First-principles data

At the r2SCAN level, SnBi2AgTlSe2S3 (space group R3m) (carriers: holes, per-atom: 0.05) shows a superconducting temperature with 0.05 holes per atom in r2SCAN of 33.4 K, a superconducting temperature by anisotropic theory with 0.05 holes per atom in r2SCAN of 28.1 K, an electron-phonon coupling λ with 0.05 holes per atom in r2SCAN of 7.86 and a logarithmic mean energy of the phonons that couple with 0.05 holes per atom in r2SCAN of 5.5 meV.